Calculated properties

compound, space group, method, remark, result, expt.
"film of cubic CdS (110) on AlInAs2 (112) [zincblende (110)], fit 2", -, DFT-HSE06, not checked against measurements, band offset VBM(CdS) − VBM(AlInAs2) -1.30 eV; band offset CBM(CdS) − CBM(AlInAs2) -0.60 eV, -
Rh(001) on CdF2(111) (fluorite structure), -, r2SCAN+rVV10 with HSE06 band edges, -, Schottky barrier to the conduction band 0.77 eV, -
Ti (10-11)/Ta2O5 (110), -, r2SCAN+rVV10 with HSE06 band edges, this method failed a lab check: a barrier's change between two metals on one substrate, Schottky barrier to the conduction band 0.55 eV; Schottky barrier to the valence band 4.14 eV, -
Si0.03125Ge0.96875/Ge0.875Sn0.125 on Ge0.875Sn0.125(001), -, HSE06 with spin–orbit coupling, -, band offset CBM(Ge0.875Sn0.125) − CBM(Si0.03125Ge0.96875) -0.162 eV; band offset VBM(Si0.03125Ge0.96875) − VBM(Ge0.875Sn0.125) -0.035 eV; calculated band gap Eg of Si0.03125Ge0.96875 0.464 eV; calculated band gap Eg of Ge0.875Sn0.125 0.268 eV, -
Fm-3m ZrO2(110) on F-43m CdSe(110), -, r2SCAN+rVV10 with HSE06 band edges, -, band offset VBM(ZrO2) − VBM(CdSe) -2.06 eV; band offset CBM(ZrO2) − CBM(CdSe) 1.54 eV, -
BaSiO3 (001) on top of InSe (0001) (P63/mmc), -, r2SCAN+rVV10, -, ideal work of separation 0.29 J/m2; d_min (film–substrate) 3.18 angstrom; interfacial dipole -0.42 eV, -
TaRh3 contact on c-BN (110), -, r2SCAN with HSE06 band edges, this method failed its lab check, Schottky barrier to the conduction band 2.94 eV; Schottky barrier to the valence band 2.84 eV, -
Ta(110) on K-ended KMgF3(001) (cubic perovskite structure), -, r2SCAN+rVV10, this method failed a lab check: a work of adhesion's change between two substrates, ideal work of separation 0.29 J/m2; work of adhesion Wad (at most 2γ_metal) 0.29 J/m2; equilibrium contact angle 154 °, -
ZrNi3 (0001) on top of CuAlS2 (103), -, r2SCAN+rVV10, -, d_min (film–substrate) 2.22 angstrom; interfacial dipole -0.85 eV, -
TiC (100)/1L GaTe, -, r2SCAN+rVV10, -, unrelaxed work of separation W_sep 0.353 J/m2; interlayer spacing at the contact 3.397 angstrom; contact work function 4.679 eV; vacuum level shift on adding the 2D layer -0.239 eV, -
ScGe contact on BP (001), -, r2SCAN with HSE06 band edges, this method failed its lab check, Schottky barrier to the conduction band 0.83 eV; Schottky barrier to the valence band 1.12 eV, -
Sc contact on InAs (110), -, r2SCAN with HSE06 band edges, this method failed a lab check: a barrier's change between two contacts on one III–V crystal; this method failed a lab check: a barrier's change between two nitrides or other such compounds on Si or Ge, Schottky barrier to the conduction band -0.71 eV; Schottky barrier to the valence band 0.96 eV, -
LaMg3 (111) on top of NiAl (111), -, r2SCAN+rVV10, -, ideal work of separation 3.08 J/m2; d_min (film–substrate) 2.50 angstrom; CPD -1.02 eV, -
film of cubic C (111) on BAs (111)B, -, r2SCAN+rVV10 with HSE06 band edges, -, band offset VBM(C) − VBM(BAs) -1.22 eV; band offset CBM(C) − CBM(BAs) 2.33 eV, -
Tl (0001)/1L PtS2, -, r2SCAN+rVV10, -, unrelaxed work of separation W_sep 0.637 J/m2; interlayer spacing at the contact 2.661 angstrom; contact work function 3.623 eV; vacuum level shift on adding the 2D layer 1.376 eV, -
"AlAs1−xPx (x = 0.8125)–InxGa1−xP (x = 0.125) heterointerface, strained to GaP (001)", -, HSE06 with spin–orbit coupling, -, band offset CBM(In0.125Ga0.875P) − CBM(AlAs0.1875P0.8125) 0.563 eV; band offset VBM(AlAs0.1875P0.8125) − VBM(In0.125Ga0.875P) -0.486 eV; calculated band gap Eg of AlAs0.1875P0.8125 2.029 eV; calculated band gap Eg of In0.125Ga0.875P 2.106 eV, -
CuInS2, "I-42d, no. 122", DFT-HSE06, -, calculated band-gap energy with spin-orbit effects included 1.20 eV, band gap 1.5 eV (chalcopyrite)
HfSi (110)/Ca2Sn (001), -, r2SCAN+rVV10 with HSE06 band edges, this method failed a lab check: a barrier's change between two metals on one substrate, Schottky barrier to the conduction band 0.35 eV; Schottky barrier to the valence band 0.03 eV, -
AlB2 (0001)/InSb (110), -, r2SCAN+rVV10 with HSE06 band edges, this method failed a lab check: a barrier's change between two metals on one substrate, Schottky barrier to the conduction band -0.25 eV; Schottky barrier to the valence band 0.34 eV, -
NbO on InAlP2(001), -, DFT-r2SCAN, -, interfacial energy σ -0.16 J/m2, -
"Zn0.25Cd0.5625Mg0.1875Se–MgSe heterointerface, strained to InP (001)", -, HSE06 with spin–orbit coupling, -, band offset CBM(MgSe) − CBM(Zn0.25Cd0.5625Mg0.1875Se) 0.900 eV; band offset VBM(Zn0.25Cd0.5625Mg0.1875Se) − VBM(MgSe) 0.738 eV; calculated band gap Eg of Zn0.25Cd0.5625Mg0.1875Se 1.886 eV; calculated band gap Eg of MgSe 3.524 eV, -
Im-3m Fe(110) on I41/a SrMoO4(112), -, r2SCAN+rVV10 with HSE06 band edges, this method failed a lab check: a barrier's change between two metals on one substrate, Schottky barrier to the conduction band 0.80 eV; Schottky barrier to the valence band 4.38 eV, -
TaSe3 (001) on top of RuO2 (100), -, r2SCAN+rVV10, -, ideal work of separation 0.48 J/m2; d_min (film–substrate) 1.90 angstrom; CPD -0.12 eV, -
Zn (0001) on baddeleyite-type ZrO2 (−111), -, r2SCAN+rVV10, this method failed a lab check: a work of adhesion's change between two substrates, ideal work of separation 0.63 J/m2; work of adhesion Wad (at most 2γ_metal) 0.63 J/m2; equilibrium contact angle 84 °, -